First-principles data

Q: What does SevenNet-l3i5+D3(BJ) (machine-learned potential) give for the (001) surface of Ag2CO3 (P21/m) (14.8 Å film)?
A: The surface energy is 0.6 J/m².

Q: What does DFT-PBEsol give for the (100) ordered CoGe0.5Si0.5 surface (P21) (13.6 Å thick) (remark: doubtful: it includes the strain energy of another functional's geometry)?
A: The surface energy is 1.8 J/m².

Q: What does DFT-PBE give for Pb4Te3S (Pm-3m)?
A: The density is 7.682 g/cm³, the mean distance to the nearest neighbour is 3.227 Å, the lattice constant a is 6.454 Å, the mean distance from S to its 6 nearest neighbours is 3.227 Å and the mean distance from Te to its 6 nearest neighbours is 3.227 Å.

Task: estimate the DFT-PBE result for the (110) MgHf2N3I surface (P4/mmm) (9.0 Å thick) (remark: doubtful: the gap is so narrow that the bands may be crossed or inverted).
Answer: calculated smallest direct gap 0.089 eV

Q: What does PET-OMat-S (machine-learned potential) give for HfWFe4 (P63mc)?
A: The bulk modulus is 145 GPa.

Q: What does DFT (r2SCAN) give for substitutional Ti on the Hf site (Ti_Hf) (15-fold site) in Hf3Co2Si3 (Cmcm) (16.7% Ti doping)?
A: The density of states within about 0.4 eV of the Fermi level is 0.687 states/eV per atom.

Q: What does DFT-PBE give for the (10-10) C14 Laves phase KAu2 surface (10.0 Å thick) (remark: doubtful)?
A: The density of states within about 0.2 eV of the Fermi level is 0.263 states/eV per atom.

Task: estimate the PET-OMat-S (machine-learned potential) result for an isolated sheet of HfTeS2 (P21/m) (layer number N = 1) (remark: doubtful: it includes the strain energy of another functional's geometry).
Answer: formation energy -1.0 eV per atom

Q: What does DFT-PBE give for the (100) Sr2HfTiO6 surface (I4/m) (5.7 Å thick)?
A: The ionization potential is 5.3 eV.

Q: What does DFT-PBE give for AuAlC2N4 (C2/m)?
A: The mean electron effective mass is 0.73 electron masses.

Q: What does PBE+rVV10L give for TiSn3S4Te2Se2 (Cm) (remark: doubtful: it includes the strain energy of another functional's geometry)?
A: The energy of mixing from TiSn3S4Te4 and TiSn3S4Se4 in the R3m structure is -10.16 meV/atom.

Task: estimate the LAK result for the (11-20) Ag2LiCl2Br surface (P3m1) (3.8 Å thick).
Answer: electron affinity 3.4 eV